DFT results

Compound; System; Method; Remark; log10(s_r) at 300 °C, with s_r the reactive sticking coefficient without blocking by the layer
the reaction Ru(tmm)(CO)3* → Ru(tmm)(CO)2* + CO* on Ru(0001) precovered with 7.5 H per nm²; 1.59 nm² cell, tmm: trimethylenemethane; harmonic transition-state theory on optB88-vdW//rev-vdW-DF2; "the same calculation in rev-vdW-DF2 missed its lab check on clean surfaces' barriers; no saddle, as the path falls straight to the products; may be too fast, as any rise to the separated fragments isn't counted"; 0.0
the reaction NH3* → NH2* + H* on Mo(110) precovered with 8.9 Cl per nm²; 1.12 nm² cell; harmonic transition-state theory on optB88-vdW//rev-vdW-DF2; "the same calculation in rev-vdW-DF2 missed its lab check on clean surfaces' barriers; the barrier may be too high, as the path starts above the reactants' lowest state"; -11.3
the reaction Rh(CH2CHCH2)3* → Rh(CH2CHCH2)2* + CH2CHCH2* on Rh(111) precovered with 5.1 H per nm²; 1.57 nm² cell; harmonic transition-state theory on rev-vdW-DF2; "this method missed its lab check on clean surfaces' barriers; any barrier to entering the layer is left out; only an estimate, as no saddle converged; may be too fast, as any rise to the separated fragments isn't counted"; 0.0